{"formula": "InAlGaP2As", "sg": "C2, No. 5", "xc": "hybrid DFT (HSE06)", "formation energy from the elements [eV atom⁻¹]": -0.5}